Computed values

## rutile (TiO$_2$), (100) slab, 13.9 Å thin film
hybrid DFT (HSE06) results
calculated smallest direct gap: 3.670 eV
observed: bulk TiO2 (rutile, P42/mnm): smallest direct gap = 3.2 eV